DFT results

## Ti3TaN4 (titanium tantalum nitride) in #166, (01-18) facet
r2SCAN results
surface formation energy: 1.38 J m-2

## BeAlB in F-43m, (110) surface
r2SCAN results
surface formation energy: 1.89 J m-2

## Sn4MoO11 (tin molybdenum oxide) in #2, (100) facet
r2SCAN results
surface formation energy: 0.71 J m-2

## Cr3CoBe3B2 (chromium cobalt beryllium boride) in #189, (10-10) facet
PBEsol results
surface formation energy: 3.19 J m-2

## intermetallic Fe3Pt in #223, (210) facet
r2SCAN results
surface formation energy: 2.22 J m-2

## ordered RbBr0.5Cl2.5 in #166, (02-21) facet
r2SCAN+rVV10 results
surface formation energy: 0.27 J m-2

## CaYHf2N4 in Imma, (001) surface
r2SCAN results
surface formation energy: 1.27 J m-2

## intermetallic BaPd2Al2 in #139, (105) facet
r2SCAN results
remark: perhaps lowered by a distortion
surface formation energy: 0.83 J m-2

## ScHfTiN3 (scandium hafnium titanium nitride) in #44, (103) facet
r2SCAN results
surface formation energy: 1.53 J m-2

## Mn5Cd4SbTe8 in #119, (332) facet
r2SCAN+rVV10 results
surface formation energy: 0.45 J m-2

## gadolinium oxide (Gd2O3) in #167, (10-14) facet
r2SCAN results
surface formation energy: 1.29 J m-2

## BeSiS3 in #122, (100) facet
r2SCAN+rVV10 results
remark: perhaps lowered by a distortion
surface formation energy: 0.85 J m-2

## TiRh2Pt5BeSi in I4mm, (100) surface
r2SCAN results
surface formation energy: 2.26 J m-2

## KYCd2Te4 (potassium yttrium cadmium telluride) in #164, (01-14) facet
r2SCAN+rVV10 results
surface formation energy: 0.47 J m-2

## HgCuAgGeTe4 in #82, (114) facet
r2SCAN results
surface formation energy: 0.34 J m-2

## TiTa4N6 (titanium tantalum nitride) in #182, (10-12) facet
PBEsol results
surface formation energy: 2.39 J m-2

## lead(II) oxide (PbO) in #146, (10-11) facet
r2SCAN results
remark: may be polar
surface formation energy: 0.48 J m-2

## α-magnesium hydride in #136, (100) facet
r2SCAN results
surface formation energy: 0.65 J m-2

## AuGaTe2 in P42/mbc, (100) surface
r2SCAN+rVV10 results
surface formation energy: 0.35 J m-2

## LiBiSe2 (lithium bismuth selenide) in #227, (100) facet
r2SCAN+rVV10 results
surface formation energy: 0.43 J m-2

## Ti2Nb2O9 (titanium niobium oxide) in #59, (110) facet
r2SCAN results
surface formation energy: 0.65 J m-2

## intermetallic SrHgZn4 in #187, (11-20) facet
r2SCAN results
surface formation energy: 0.77 J m-2

## BaV4O11 (barium vanadium oxide) in #36, (110) facet
r2SCAN+U results
surface formation energy: 0.12 J m-2

## CdTi2C MAX phase, (0001) facet
PBEsol results
surface formation energy: 1.58 J m-2

## alpha-MgLiP, (331) facet
r2SCAN+rVV10 results
surface formation energy: 0.93 J m-2

## BaRu3O6 (barium ruthenium oxide) in #63, (001) facet
r2SCAN results
remark: may be polar
surface formation energy: 1.10 J m-2

## Si5C2N4 in #185, (21-30) facet
r2SCAN results
surface formation energy: 2.95 J m-2

## PtPdMgBaO6 in #162, (0001) facet
r2SCAN results
surface formation energy: 0.87 J m-2

## In3SbO6 in R-3, (11-20) surface
r2SCAN results
remark: perhaps lowered by a distortion
surface formation energy: 0.44 J m-2

## TeO2 in Fdd2, (131) surface
r2SCAN results
surface formation energy: 0.51 J m-2

## Pd5GeSb in #123, (312) facet
r2SCAN+rVV10 results
surface formation energy: 1.61 J m-2

## CrAlSi (chromium aluminum silicide) in #107, (110) facet
r2SCAN results
surface formation energy: 1.43 J m-2